Computed values

CaCuOSe (Pmmm, no. 47) was studied in DFT-LDA, where its lowest q = 0 optical phonon frequency ν_opt (minus sign if imaginary) equals -186.6 1/cm.